Compound & Case & Functional & Remark & Result \\
\hline
non-crystalline InGaZnO$_{4}$ & Zn atom (bonded to 5 O; to 4 O without the defect; 3.44 Å from the defect) at interstitial H (charge +1; as a hydroxyl; nearest metals Ga at 2.4 Å, Zn at 2.6 Å, Ga at 2.6 Å, Ga at 3.1 Å and Zn at 3.1 Å) & LAK on r²SCAN geometries & such values missed their lab check; a learned potential made the glass & ⁶⁷Zn C_Q 35.0 MHz \\
a-InGaZnO (In:Ga:Zn = 1:1:4) & Zn atom (bonded to 3 O; to 4 O without the defect; 1.82 Å from the defect) at an O vacancy (charge 0; the missing O was bonded to 4 Zn; nearest metals Zn at 1.7 Å, Zn at 1.8 Å, Zn at 2.0 Å, Zn at 2.1 Å and Zn at 2.8 Å) & HSE06 on r²SCAN geometries & such values missed their lab check; a learned potential made the glass & ⁶⁷Zn C_Q 17.9 MHz \\
a-InGaZnO (In:Ga:Zn = 3:1:2) & Zn atom (bonded to 4 O; to 5 O without the defect; 2.63 Å from the defect) at an O vacancy (charge +2; the missing O was bonded to 1 In, 1 Ga and 2 Zn; nearest metals Zn at 2.6 Å, Zn at 2.9 Å, Ga at 3.1 Å, In at 3.1 Å and In at 3.4 Å) & LAK on r²SCAN geometries & such values missed their lab check; a learned potential made the glass; includes a lasting rearrangement of the glass & ⁶⁷Zn C_Q 15.5 MHz \\
amorphous In-Ga-Zn oxide (In:Ga:Zn = 1:1:2) & Zn atom (bonded to 4 O; 3.47 Å from the defect) at an O vacancy holding one H (charge +1; as H on metal; the missing O was bonded to 1 In and 3 Zn; nearest metals Zn at 1.8 Å, In at 2.1 Å, Zn at 2.3 Å, Zn at 2.5 Å and Zn at 3.6 Å) & DFT-r2SCAN & such values missed their lab check; a learned potential made the glass & ⁶⁷Zn C_Q -20.7 MHz; η$_{Q}$ 0.33 \\
amorphous ternary oxide containing indium and zinc in a mole ratio of 1 to 3 & Zn atom (bonded to 4 O; 2.77 Å from the defect) at an O vacancy holding two H (charge 0; as two H on metals; the missing O was bonded to 2 In and 2 Zn; nearest metals Zn at 1.9 Å, Zn at 2.3 Å, In at 2.4 Å, In at 2.6 Å and Zn at 2.7 Å) & LAK on r²SCAN geometries & such values missed their lab check; a learned potential made the glass; includes a lasting rearrangement of the glass & ⁶⁷Zn C_Q 20.9 MHz \\
a-InGaZnO (In:Ga:Zn = 1:3:6) & Zn atom (bonded to 4 O; 2.94 Å from the defect) at an O vacancy holding two H (charge +2; as one H on metal and a hydroxyl; the missing O was bonded to 1 Ga and 3 Zn; nearest metals Ga at 1.8 Å, Zn at 2.1 Å, Zn at 2.3 Å, Zn at 2.8 Å and Zn at 3.3 Å) & DFT-r2SCAN & such values missed their lab check; a learned potential made the glass; the structure isn't a minimum in HSE06 & ⁶⁷Zn C_Q -33.2 MHz; η$_{Q}$ 0.73 \\
a-InGaZnO (In:Ga:Zn = 4:2:3) & Zn atom (bonded to 5 O; to 4 O without the defect; 3.96 Å from the defect) at an O vacancy holding one H (charge +1; as H on metal; the missing O was bonded to 1 In, 1 Ga and 1 Zn; nearest metals Ga at 1.9 Å, Zn at 2.3 Å, In at 2.6 Å, Zn at 3.0 Å and In at 3.5 Å) & DFT-r2SCAN & such values missed their lab check; a learned potential made the glass & ⁶⁷Zn C_Q 18.9 MHz; η$_{Q}$ 0.37 \\